DFT results

Task: estimate the MACE-MPA-0 (machine-learned potential) result for Pd3Ag3Sn2 [Pmm2, no. 25].
Answer: bulk modulus B0 94 GPa

Q: What does MACE-MPA-0 (machine-learned potential) give for Nb6InSi [Pm-3, no. 200]?
A: The bulk modulus B0 is 144 GPa.

Q: What does PET-OMat-S (machine-learned potential) give for NdFeS3 [Pm-3m, no. 221]?
A: The bulk modulus B0 is 86 GPa.

Q: What does PET-OMat-S (machine-learned potential) give for Ni4Al3Sn [Im-3m]?
A: The bulk modulus B0 is 149 GPa.

Task: estimate the DFT-PBE result for TaVN2 [Imm2, no. 44].
Answer: bulk modulus B0 326 GPa

Q: What does MACE-MPA-0 (machine-learned potential) give for Ni3Ag3Ga2 [Pmmm, no. 47]?
A: The bulk modulus B0 is 116 GPa.

Q: What does MACE-MPA-0 (machine-learned potential) give for Cs3Cl2I [P-6m2, no. 187]?
A: The bulk modulus B0 is 12 GPa.

Task: estimate the MACE-MPA-0 (machine-learned potential) result for PdCo3 [R-3m].
Answer: bulk modulus B0 188 GPa

Task: estimate the PET-OMat-S (machine-learned potential) result for InPtZn [Imma].
Answer: bulk modulus B0 103 GPa

Task: estimate the PET-OMat-S (machine-learned potential) result for Al5Co2MnPtIr [Pm, no. 6].
Answer: bulk modulus B0 174 GPa

Q: What does DFT (r2SCAN) give for TaVC2 [P4/mmm, no. 123]?
A: The bulk modulus B0 is 322 GPa.

Task: estimate the PET-MAD-S 1.6+D3(BJ) (machine-learned potential) result for Zr4S7Se [P3m1, no. 156].
Answer: bulk modulus B0 39 GPa